Computed values

Calculations on ScLuN₂ (No. 166) with r²SCAN shifted to the HSE06 gap yield a refractive index for 589 nm light polarised normal to the c axis of 3.48 and a refractive index at 589 nm for light polarized along c of 3.46.
Calculations on CrTlKO₄ (No. 63) with r²SCAN shifted to the HSE06 gap yield a RI at 589 nm (along a) of 2.26, a refractive index n_b at 589 nm of 2.20 and a refractive index at 589 nm for light polarized along c of 2.16.
With r²SCAN+rVV10 shifted to the HSE06 gap, we obtain for NiNbRb₂S₄ (No. 70) a RI at 589 nm (along a) of 2.39, a refractive index n_b at 589 nm of 2.11 and a refractive index at 589 nm for light polarized along c of 2.04.
With r²SCAN+U+rVV10 shifted to the HSE06 gap, we obtain for GaMnBrCl₄ (No. 12) a refractive index n_b at 589 nm of 1.73, an index of refraction at 16° to the a-axis for a wavelength of 589 nm of 1.79 and a principal index of refraction at λ = 589 nm with vibration direction 11° from c of 1.83.
With r²SCAN+rVV10 shifted to the HSE06 gap, we obtain for SrKGeCl₅ (No. 15) a principal index of refraction at λ = 589 nm with vibration direction 14° from c of 1.75, a refractive index n_b at 589 nm of 1.76 and an index of refraction at 37° to the a-axis for a wavelength of 589 nm of 1.84.
With r²SCAN shifted to the HSE06 gap, we obtain for RbBrF6 (R-3) a refractive index for 589 nm light polarised normal to the c axis of 1.75 and a refractive index at 589 nm for light polarized along c of 1.77.
Calculations on YScAs₂O₈ (No. 119) with r²SCAN shifted to the HSE06 gap yield a refractive index for 589 nm light polarised normal to the c axis of 1.83 and a refractive index at 589 nm for light polarized along c of 1.94.
Calculations on PbLiRbF₆ (No. 163) with r²SCAN shifted to the HSE06 gap yield a refractive index for 589 nm light polarised normal to the c axis of 1.47 and a refractive index at 589 nm for light polarized along c of 1.45.